GePd$_{6}$Y$_{2}$ [P-3m1] by DFT (r2SCAN) → Y 4d projected DOS at the Fermi level (states/eV per Y atom) 0.35, Pd 4d projected DOS at the Fermi level (states/eV per Pd atom) 0.21, Ge 4s projected DOS at the Fermi level (states/eV per Ge atom) 0.053, Ge 4p projected DOS at the Fermi level (states/eV per Ge atom) 0.75
Br6 I1 Ir1 [C2/m] by r²SCAN+rVV10 → real dielectric function ε$_{1}$(633 nm) 4.1, imaginary permittivity ε″ at 633 nm 4.9
AuInYb [P-62m] by DFT (r2SCAN) → real dielectric function ε$_{1}$(633 nm) -6.8, imaginary permittivity ε″ at 633 nm 20
C$_{2}$Li$_{2}$O$_{6}$Zn [R-3] by r²SCAN + SOC → valence-band spin splitting Δ$_{v}$ 0.00 meV, VB spin-splitting coefficient α 0.00 eV Å, CB spin splitting 0.00 meV, spin-splitting parameter α of the conduction band 0.00 eV Å
PdPt$_{9}$Sn$_{2}$ [P4/mmm] by DFT (r2SCAN) → calculated band gap with SOC 0.00 eV
InLaOP [R-3m] by DFT (r2SCAN) → band gap pressure coefficient 22.4 meV/GPa, calculated slope of E$_{g}$ versus the natural logarithm of volume -1.83 eV, calculated direct band gap deformation potential ∂E$_{g}$,dir/∂ln V -5.54 eV, B 81.9 GPa
Cl$_{2}$F$_{4}$IrK [P4$_{2}$/mcm] by DFT (r2SCAN) → atomization energy per atom with SOC 3.40 eV per atom
BaCrO$_{4}$Sr [P2$_{1}$/m] by hybrid DFT (HSE06) → calculated minimum vertical gap between the valence and conduction bands 3.57 eV
K$_{4}$O$_{12}$Pu$_{3}$Y [P-1] by r²SCAN+U → convex hull distance ΔE$_{hull}$ 34 meV/atom, theoretical density 6.29 g/cm³
Sr3WO6 [P21/c] by DFT (r2SCAN) → K$_{0}$ 117 GPa
Ce1 Cl2 I4 Rb2 [C2/m] by r²SCAN+rVV10 → formation energy from the elements -1.79 eV per atom
C$_{14}$H$_{16}$N$_{4}$O$_{4}$Sn [P-1], 119Sn Mössbauer spectrum by r²SCAN+rVV10 → δ$_{IS}$ (Sn, rel. to CaSnO$_{3}$ or SnO$_{2}$) 1.36 mm/s, Sn quadrupole splitting 4.51 mm/s, tin electric field gradient (V$_{zz}$) -54.0 ×10²¹ V/m², quadrupole asymmetry parameter for tin 0.21
Ag$_{4}$AlZn [Cmmm] by DFT (r2SCAN) → avg. Im ε$_{inter}$ for λ from 800 to 2500 nm 22
AlCoPtZn [F-43m] by DFT (r2SCAN) → Co 3d projected DOS at the Fermi level (states/eV per Co atom) 0.28, Pt 5d projected DOS at the Fermi level (states/eV per Pt atom) 0.11, Zn 3d projected DOS at the Fermi level (states/eV per Zn atom) 0.010, Al 3p projected DOS at the Fermi level (states/eV per Al atom) 0.20
C$_{12}$H$_{14}$N$_{4}$NiO$_{6}$ [P-1] by r²SCAN+rVV10 shifted to the HSE06 gap → long-wavelength refractive index 1.72, optical dielectric constant 2.97, index of refraction at 589 nm 1.76, birefringence in the long-wavelength limit 0.383, 589 nm birefringence 0.421, Abbe number 27
BiLaNa$_{2}$Se$_{4}$ [P2/m] by r²SCAN+rVV10 → DOS effective mass m$_{d}$* of the conduction band 0.54 m₀, effective density of states in the conduction band at 300 K 9.8e+18 cm⁻³, energy difference between the first and second conduction bands 0.88 eV, effective mass (holes) 0.55 m₀, hole DOS mass m$_{dh}$ 0.70 m₀, valence band effective density of states N$_{v}$ at 300 K 1.5e+19 cm⁻³